1. gaseous MgF2⁻, doublet, anion of: magnesium difluoride: ωB97X-D3(BJ) r(Mg-F) (center to ligand) 1.826 Å, angle between two Mg–F bonds 123 degrees